Calculated properties

HfZr3Ti2N6 (Amm2); MACE-MPA-0 (machine-learned potential); enthalpy of formation -1.72 eV/atom